When a neutral Y atom on Ga's site in GaN(0001) surface with hydrogen adatoms (75% H coverage of the top-layer atoms, lateral cell area 1.05 nm²) is calculated with ωB97M-V//r²SCAN+rVV10 (remark: r2SCAN+rVV10 missed its lab check; includes a rearrangement of the surface), the segregation energy E(covered top-layer site) − E(atomic layer 5) is 0.11 eV, the E_seg (atomic layer 5 → threefold site in layer 1, negative = favorable) is -1.49 eV and the ΔE_seg from the 5th to the 3rd atomic layer (negative favours segregation) is 0.02 eV.

When an O vacancy near the interface of SiO2 on the polar faces of GaN (6.1 Å into the amorphous SiO2 from interface 1, the Ga face, (0001), of GaN against SiO2, total charge +1, reaction: Si-H-Si → Si-Si + H on a nearby anion) is calculated with r2SCAN meta-GGA (remark: one path at one site in one model; more than one step, with one saddle converged; the products have a lower arrangement; only H's modes are counted; not checked against measurements), the ZPE(TS) − ZPE(initial state), H isotope is -0.053 eV, the change in forward barrier height due to zero-point energy, deuterated is -0.037 eV, the ΔE_ZPE,rev (H) is -0.164 eV, the ZPE correction to the reverse activation energy (D) is -0.116 eV, the ΔZPE of reaction for H is 0.111 eV and the zero-point energy contribution to ΔE of reaction, with deuterium is 0.079 eV.